freestanding ZrO2 membrane with (-111) faces and 6 cation layers, derived from the monoclinic P21/c polymorph, with 2 H2O taken up on each face, doped with 1 Si for Zr per 44 Å² cell, dopants in the middle layers; LDA on r2SCAN+rVV10 geometries (remark: not checked against measurements); solution energy (taking up α-cristobalite and giving off monoclinic ZrO2) 1.932 eV per Si
freestanding Hf0.5Zr0.5O2 membrane with (-111) faces and 6 cation layers, derived from the monoclinic P21/c polymorph, Hf and Zr in alternate planes, with 2 H2O taken up on each face, doped with 1 Si for Hf per 44 Å² cell, dopants in the middle layers; r2SCAN+rVV10 (remark: not checked against measurements); solution energy (taking up α-cristobalite and giving off monoclinic HfO2) 2.087 eV per Si